First-principles data

rev-vdW-DF2 gives a magnesium atom occupying an antimony lattice site (MgSb) (site 2 of 2) in GeSb2Te4 in #160 (1 out of 8) a theoretical max. energy gap near EF of 0.255 eV and a theoretical energy gap between occupied and unoccupied states of 0.000 eV.
PBE gives Al3InP2As2 in #1 a directionally averaged hole effective mass (harmonic mean) of 0.265 m₀ and a ΔE_mix vs. Cm In2PAs and Cm Al2PAs of 11.69 meV atom⁻¹.
HSE06 predicts that the (001) surface of Li2TiF6 in P42/mnm (18.1 Å film) has a theoretical lowest direct band-gap energy E_dir of 6.713 eV.
MACE-MPA-0 (machine-learned potential) gives the (10-10) surface of InTe in P63/mmc (11.2 Å film) a surface formation energy of 0.17 J/m².
LAK predicts that a neutral tantalum monovacancy (VTa) in ordered Ta0.5Nb0.5Co2 in #216 (periodic cell with 24 atoms) has a density of states within about 0.4 eV of the Fermi energy of 0.865 states/eV per atom, a spin polarisation of the electronic states near the Fermi level of -30.64 % and a maximum site-projected spin moment of 1.991 Bohr magnetons.
PBEsol gives ZrGe2O6 in #21 an electron effective mass of 0.84 m₀.
PBEsol predicts that the (110) surface plane of Nb (d_slab = 11.7 Å) has a density of states within about 0.2 eV of the Fermi energy of 1.416 states/eV per atom.
MACE-MPA-0 (machine-learned potential) gives Ga4CO4 in #36 an elastic Debye temperature θD of 404.4 K.
SevenNet-0 (machine-learned potential) gives the (010) surface of Li2Au3Sn in C2/m (8.4 Å film) a surface formation energy of 0.54 J/m².
MS2 predicts that the (11-20) surface of CdZnS2 in P3m1 (7.9 Å film) has a valence band maximum below the vacuum level of 6.30 eV.
WC gives the (100) surface plane of stishovite (SiO2) in #136 (d_slab = 10.5 Å) (remark: doubtful: it includes the strain energy of another functional's geometry) a surface formation energy of 1.44 J/m². Experiment gives SiO2 (amorphous) a mean surface energy of 0.26 J/m² (siloxane (Si-O-Si) surface).
LDA gives HfSn2S4Se2 in #8 (remark: doubtful) a directionally averaged hole effective mass (harmonic mean) of 0.544 m₀.
LAK predicts that a mercury atom occupying a lithium lattice site (HgLi) (site 1 of 2) in Li2TaNbO6 in #146 (1 out of 8) has a theoretical max. energy gap near EF of 3.374 eV and a theoretical energy gap between occupied and unoccupied states of 0.000 eV.
PBEsol predicts that the (010) surface plane of NiCu5 in #12 (d_slab = 15.1 Å) has a surface formation energy of 1.95 J/m².
PBEsol gives the (100) surface plane of Cu2Sb-type MnAlGe in #129 (d_slab = 5.8 Å) a density of states within about 0.2 eV of the Fermi energy of 0.796 states/eV per atom, a spin polarisation of the electronic states near the Fermi level of -22.41 % and a maximum site-projected spin moment of 2.415 Bohr magnetons.
PBE predicts that the (111) surface plane of fluorite-type CoSi2 in #225 (d_slab = 15.5 Å) has a density of states within about 0.2 eV of the Fermi energy of 0.483 states/eV per atom.
optB88-vdW predicts that an indium atom occupying a germanium lattice site (InGe) in ordered Ge0.2Si0.8C in #82 (1 out of 4) (remark: doubtful: it includes the strain energy of another functional's geometry) has a substitution energy E_sub of 2.73 eV.
r2SCAN predicts that a two-dimensional crystal of tetradymite-type Bi2Te2Se (2 monolayers) has a valence band maximum below the vacuum level of 5.37 eV.
PET-OMAD-S (machine-learned potential) gives ZrTiN in #65 (remark: without LO-TO splitting) a highest phonon wavenumber at q = 0 (without LO–TO splitting) of 587 1/cm.
HSE06 predicts that InGa2N3 in #186 has a theoretical max. energy gap near EF of 1.767 eV and a theoretical energy gap between occupied and unoccupied states of 1.767 eV.
r2SCAN gives the (0001) surface plane of Ti3Pb in #194 (d_slab = 9.5 Å) a mean nearest-neighbour distance of 2.819 angstrom, a z_max − z_min of the slab's atomic positions of 7.916 angstrom and a closest atom–atom distance of 2.768 angstrom.
PET-OMAD-S (machine-learned potential) gives the (010) surface of VMo3 in Cmmm (6.6 Å film) a surface formation energy of 3.01 J/m².
r2SCAN predicts that the (110) surface of R-Nb2O5 in C2/m (3.7 Å film) has an E_vac − E_CBM of 4.05 eV. When Nb2O5 (phase not stated) is measured, the electron affinity is 4.33 eV.
HSE06@PBE predicts that a two-dimensional crystal of WSeTe in #186 (3 monolayers) (remark: doubtful: the step to a band edge, which was taken from another method's bands, may not hold here) has a theoretical Eg of 0.75 eV.